Simulation summary

Within HSE06, Cu3TaTeS3 (R3m) is found to have a calculated direct band gap of 3.06 eV, a calculated band gap including spin-orbit coupling of 2.33 eV and a calculated minimum direct band gap with spin-orbit coupling of 2.94 eV.

the nickel chromium selenide NiCrSe2 (P21/c, #14) was studied in r2SCAN+rVV10, where its orbital-resolved DOS at EF for Ni 3d (eV⁻¹ per Ni atom) equals 0.26, its orbital-resolved DOS at EF for Cr 3d (eV⁻¹ per Cr atom) equals 0.16 and its orbital-resolved DOS at EF for Se 4p (eV⁻¹ per Se atom) equals 0.088.